[the study of a defect (r2SCAN+rVV10, against HSE06's band edges)] CdZn2Se3 (Cc), Li on Zn's site: impurity formation energy for a Fermi level at the center of the band gap = 0.11 eV
[the study of a defect (r2SCAN, against HSE06's band edges)] cation-ordered wurtzite Zn3WN4, Zn-site Li (Li_Zn): impurity formation energy for a Fermi level at the center of the band gap = 1.15 eV
[the study of a defect (r2SCAN, against HSE06's band edges, with one trapped carrier's self-interaction removed)] O8 Sr1 Te3 (P42/m), Sr-site Rb (Rb_Sr): impurity formation energy for a Fermi level at the center of the band gap = 0.29 eV
[the study of a defect (r2SCAN+rVV10, against HSE06's band edges, with one trapped carrier's self-interaction removed)] CdBeTe2 (cadmium beryllium telluride) (Pna21), Be-site Li (Li_Be): impurity formation energy for a Fermi level at the center of the band gap = -0.23 eV
[the study of a defect (r2SCAN+rVV10, against HSE06's band edges)] N9 Sb1 (P-1), Sb-site Sn (Sn_Sb): impurity formation energy for a Fermi level at the center of the band gap = -2.53 eV
[the study of a defect (r2SCAN, against HSE06's band edges)] GaAl2P3 (gallium aluminum phosphide) (Cc), Al-site Be (Be_Al): impurity formation energy for a Fermi level at the center of the band gap = 0.29 eV
[the study of a defect (r2SCAN, against HSE06's band edges, with one trapped carrier's self-interaction removed)] CaO3 (calcium oxide) (Aea2), Ca-site K (K_Ca): impurity formation energy for a Fermi level at the center of the band gap = -0.42 eV
[the study of a defect (r2SCAN, against HSE06's band edges, with one trapped carrier's self-interaction removed)] orthorhombic LaScO3 (Pnma), Sc-site Mg (Mg_Sc): impurity formation energy for a Fermi level at the center of the band gap = -0.73 eV
[the study of a defect (r2SCAN, against HSE06's band edges, with one trapped carrier's self-interaction removed)] Ba4HfO6 (barium hafnium oxide) (R-3c), Ba-site K (K_Ba): impurity formation energy for a Fermi level at the center of the band gap = -1.33 eV
[the study of a defect (r2SCAN+rVV10, against HSE06's band edges, with one trapped carrier's self-interaction removed)] Ba3Sn2S7 (barium tin sulfide) (P21/c), Ba-site K (K_Ba): impurity formation energy for a Fermi level at the center of the band gap = -0.16 eV
[the study of a defect (r2SCAN, against HSE06's band edges)] wurtzite ZnSe (P63mc), Zn-site Li (Li_Zn): impurity formation energy for a Fermi level at the center of the band gap = -0.08 eV
[the study of a defect (r2SCAN, against HSE06's band edges)] Ge1 Mg2 S4 (Pnma), Mg-site Li (Li_Mg): impurity formation energy for a Fermi level at the center of the band gap = 0.25 eV
[the study of a defect (r2SCAN, against HSE06's band edges)] ordered BeSiAs0.5P1.5 (C2), Be-site Li (Li_Be): impurity formation energy for a Fermi level at the center of the band gap = 1.21 eV
[the study of a defect (r2SCAN, against HSE06's band edges)] Ir3Si5 (iridium silicide) (P21/c), Si-site Al (Al_Si): impurity formation energy for a Fermi level at the center of the band gap = -0.18 eV